[DFT-LDA] PuZn2 (Fd-3m): magnetization M = 1.75 μB/atom
[HSEsol] RhNi3 (I4/mmm), (100) surface, 7.1 Å film (remark: doubtful: the cells may be in different spin or electronic states, so their differences needn't come from the stated change): magnetization M = 1.00 μB/atom